Compound; Method; Remark; Result
NbTe₂(101̄) (C2/m)/InAs(110) (F4̄3m) interface; r2SCAN+rVV10; -; "shortest interfacial contact distance 2.64 angstrom; dipole potential step across the interface 0.359 eV"
Nb(110) (Im3̄m)/Mg₃BN₃(101̄0) (P6₃/mmc); r2SCAN+rVV10 with HSE06 band edges; this method failed a lab check: a barrier's change between two metals on one substrate; "Ec − EF at the interface 0.699 eV; EF − Ev at the interface 1.88 eV"
MgS₁₋ₓTeₓ (x = 0.25)/Zn₀.₂₅Cd₀.₁₂₅Mg₀.₆₂₅S₀.₄₃₇₅Se₀.₅₆₂₅ on CdS₀.₉₃₇₅Te₀.₀₆₂₅(110); HSE06 + spin-orbit coupling; -; "conduction band offset of the second layer with respect to the first layer -0.478 eV; valence band offset of the first layer with respect to the second layer 0.328 eV; calculated band gap Eg of the first layer 3.00 eV; calculated band gap Eg of the second layer 2.85 eV"
ZrGe₂(010) (Cmcm)/Pb₂ZrTiO₆(110) (I4mm) [perovskite (100)] interface; r2SCAN+rVV10; this method failed a lab check: work of separation; W_sep 1.58 J/m2
ML α-In₂Se₃ (octahedral In down) in contact with graphite; r2SCAN+rVV10 with HSE06 band edges; this method failed a lab check: a barrier's change between two contacts, against spectra; "Ec − EF at the interface -0.0996 eV; EF − Ev at the interface 1.64 eV"
Pnma GeSe(100) on I-42d CuPN2(100); r2SCAN+rVV10 with HSE06 band edges; -; "valence band offset of the film with respect to the substrate 0.257 eV; conduction band offset of the film with respect to the substrate -1.70 eV"
PrBr₃(101̄0) (P6₃/m) on a SrZnF₄(112) (I4₁/a) substrate; r2SCAN+rVV10 with HSE06 band edges; 4f levels left out; "valence band offset of the film with respect to the substrate 2.84 eV; conduction band offset of the film with respect to the substrate -0.503 eV"
CoPt(001) (P4/mmm)/ZrO₂(001) (P4₂/nmc) interface, coincidence cell 2; r2SCAN+rVV10; this method failed a lab check: work of separation; W_sep 1.95 J/m2
Fm-3m Pt(111) on R-3 Y6WO12(10-11); r2SCAN+rVV10; -; "shortest interfacial contact distance 2.02 angstrom; dipole potential step across the interface 1.49 eV"
Co₂B(101) (I4/mcm)/Ni₂B(101) (I4/mcm) interface; r2SCAN+rVV10; -; "W_sep 5.91 J/m2; shortest interfacial contact distance 2.09 angstrom; Φ(film) − Φ(substrate) -0.458 eV"
Pd(100) (Fm3̄m)/BaO(100) (Fm3̄m) interface; r2SCAN+rVV10; this method failed a lab check: work of separation; W_sep 1.26 J/m2
Fm-3m Ag(100) on Pm-3m KZnF3(100), fit 3; r2SCAN+rVV10; this method failed a lab check: work of separation; W_sep 0.746 J/m2
CdS(0001)A (P6₃mc)/Al₂O₃(0001) (R3̄c) interface; r2SCAN+rVV10; -; shortest interfacial contact distance 2.26 angstrom
In₀.₁₈₇₅Al₀.₁₂₅Ga₀.₆₈₇₅As/Al₀.₃₁₂₅Ga₀.₆₈₇₅As₀.₆₈₇₅P₀.₃₁₂₅ on GaAs(001); HSE06 + spin-orbit coupling; -; "conduction band offset of the second layer with respect to the first layer 0.356 eV; valence band offset of the first layer with respect to the second layer 0.286 eV; calculated band gap Eg of the first layer 1.23 eV; calculated band gap Eg of the second layer 1.87 eV"
Fm-3m Co2MnGe(100) on P-4m2 AlGaAs2(001) [zincblende (100)], fit 3; r2SCAN+rVV10; this method failed a lab check: work of separation; W_sep 2.25 J/m2
SiSe₂(110) (Ibam) on a MgMoN₂(101̄2) (P6₃/mmc) substrate; r2SCAN+rVV10 with HSE06 band edges; -; "valence band offset of the film with respect to the substrate -2.17 eV; conduction band offset of the film with respect to the substrate -0.788 eV"